First-principles data

crystal  system  method  remark  Bader charge of F (ground state) [e]  Bader charge of F (with the core hole, counting its charge) [e]  adsorbate's gain of Bader electrons with the core hole (which overstates the charge transfer)
Ge(100)-2×1 surface saturated with H–Ge–Ge–OH dimers, all oriented the same way within a row  F atom (bonded to Ge of the surface; F-surface Ge 1.80 Å) of reacted ClF3 (split into ClF (with no bond to the surface) and 2 × F (on Ge)), adsorption density 0.78 nm⁻²  r2SCAN on r2SCAN+rVV10 geometries  other products may be lower  -0.70  -0.03  0.26
pristine monoclinic HfO2(-111)  F atom (in F3S; bonded to S) of reacted SF4 (split into F3S (on Hf and O) and F (on Hf)), adsorption density 0.76 nm⁻²  r2SCAN on r2SCAN+rVV10 geometries  other products may be lower  -0.66  0.04  0.38